Calculated properties

- wurtzite AlN (P63mc), +1.2% uniaxial strain along [11-20]: DFT (PBE) lowest zone-centre optic mode frequency (negative when imaginary) 236.9 cm-1, mean clamped-ion dielectric constant 4.555, static refractive index n(0) averaged over directions 2.134; vs experiment: unstrained AlN (P63mc): electronic permittivity = 4.6; unstrained AlN (wurtzite, P63mc): refractive index = 2.25 (at 400 nm)
- Ge2Mo3C3Sn2 (P3m1): vdW-DF-cx enthalpy of formation 0.5 eV atom⁻¹
- Ti2SiGe (P2/m), uniaxial strain ∥ [100]: -3.6%: r2SCAN meta-GGA (remark: without LO-TO splitting) highest Γ-point phonon frequency 354 cm-1
- AlInNSb (P3m1), +1.5% shear deformation between [11-20] and [1-100]: CHGNet 0.3.0 (machine-learned potential) strain energy per atom 0.132 meV/atom, stress in shear 0.113 GPa
- 2H delafossite GaCuO2, (0001) plane strained biaxially by -1.5%, remaining dimensions unchanged: WC strain energy per atom 5.068 meV/atom, mean in-plane stress (negative in compression) -5.250 GPa
- Nb2O5 (Pmm2), (001) plane strained biaxially by +3%: DFT (PBE) lattice constant a 3.954 Å, lattice parameter b 7.638 Å, cell length c 6.120 Å, ρ 4.776 g/cm³, average nearest-neighbor distance 1.957 Å, shortest O nearest-neighbour distance 1.906 Å; vs experiment: unstrained Nb2O5 (phase not stated): density = 4.6 g/cm³ (given as specific gravity)
- AlGa2ScO6 (R3): MACE-MPA-0+D3(BJ) (machine-learned potential) bulk modulus B 194 GPa
- CdMgSTe (R3m): DFT (PBE) (remark: without LO-TO splitting) highest Γ-point phonon frequency 256 cm-1
- AlMoC (P31m): DFT (PBEsol) ρ 6.313 g/cm³, average nearest-neighbor distance 2.065 Å, lattice constant a 5.165 Å, cell length c 4.608 Å, avg. NN distance at the Al site (3 neighbors) 2.061 Å
- SnGeSe2 (Pmc21): rSCAN calculated band gap 0.8 eV
- SrPbBr4 (P4/nmm): r²SCAN+D3(BJ) calculated lowest direct bandgap 3.293 eV
- HfSiC2 (P3m1): DFT-LDA reciprocal of the direction-averaged inverse hole effective mass 0.759 m₀